First-principles data

*CNH → *CN + *H over Ir(111) / RPBE//rev-vdW-DF2 (remark: not checked against measurements) / reaction energy at infinite separation of the adsorbed species 0.62 eV
CH3C* → CH3* + C* step on the tetragonal MoSi2(112) surface with Si termination / optB88-vdW//rev-vdW-DF2 (remark: not checked against measurements; the surface itself rearranges) / reaction energy at infinite separation of the adsorbed species 0.46 eV
dissociation of adsorbed Ta(CH3O)3 into adsorbed Ta(CH3O)2 and CH3O on the Al-terminated Al3Ta(110) surface / RPBE//rev-vdW-DF2 (remark: this method puts whole depositions too far uphill) / reaction energy at infinite separation of the adsorbed species 0.09 eV
bare In0.5Ga0.5As(110), etch step *InCl2 + Cl2(g) → *InCl2-Cl + Cl (on 1 As and 1 In) (Cl2 splitting its Cl-Cl bond; once the site has reacted with 2 Cl2), 1.46 nm² cell / HSE06-D3(BJ)//r2SCAN+rVV10 (remark: not checked against measurements; a surface atom is also pulled from its site; the alloy is an ordered stand-in; the reacting atom has left the lattice) / reaction energy referenced to the separated reactants -1.70 eV
clean platinum (111) surface, reaction AcOH → C2H3O2* + H* (by C-H scission; AcOH = acetic acid), 1.07 nm² cell / RPBE//r2SCAN+rVV10 (remark: not checked against measurements; its electronic state is in doubt) / ΔE_rxn (separated reactants → adsorbed products, surface annealed) 0.48 eV
CH3CHO* dissociation to CH3CO* + H* on the RhAl(110) surface exposing both Al and Rh / r2SCAN+rVV10//rev-vdW-DF2 (remark: not checked against measurements) / reaction energy at infinite separation of the adsorbed species -0.54 eV
the reaction SiF3CH3* → CH3* + SiF3* on Si-terminated NbSi2(10-12) / optB88-vdW//rev-vdW-DF2 (remark: not checked against measurements) / reaction energy at infinite separation of the adsorbed species -0.23 eV
amorphous Al2O3 with 7.2 OH per nm², reaction SiH3Cl → SiH3* + Cl*, 1.11 nm² cell / optB88-vdW//r2SCAN+rVV10 (remark: not checked against measurements; a product has no bond to the surface, and might desorb; one patch of a glass that a learned potential made; the slab has a lower form) / ΔE_rxn (separated reactants → adsorbed products, surface annealed) -1.07 eV
AlH(CH3)2F* dissociation to Al(CH3)2F* + H* on the IrAl(110) surface exposing both Al and Ir / RPBE//rev-vdW-DF2 (remark: this method puts whole depositions too far uphill; a bond is so stretched that an adsorbate may be little more than its pieces) / reaction energy at infinite separation of the adsorbed species -0.09 eV
*MoO2F2 → *MoO2F + *F over Mo(110) / RPBE//rev-vdW-DF2 (remark: this method puts whole depositions too far uphill) / reaction energy at infinite separation of the adsorbed species -0.16 eV
clean tungsten (110) surface, reaction TaCl5 → TaCl4* + Cl* at a full inhibitor layer of butanethiol (bound by BuSH → C4H9* + S* + ½ H2; 2.7 per nm²), less one molecule per cell,, 1.48 nm² cell / r2SCAN+rVV10 (remark: not checked against measurements; the inhibitors move aside, over an unknown barrier) / energy change of reaction from isolated reactants to adsorbed products -3.16 eV
otherwise H-covered Si(001)-2×1, reaction Cl* + H* → HCl(g) (recombinative desorption; both atoms leave one Si atom) with both atoms from the first of two neighbouring top atoms that aren't dimerised (SiH-Cl and SiH-H), 2.36 nm² cell / r2SCAN+rVV10 (remark: not checked against measurements) / energy change of reaction, final state = separated products 2.48 eV / reaction energy to the adsorbed products, before desorption 2.18 eV / desorption energy of the gaseous product 0.30 eV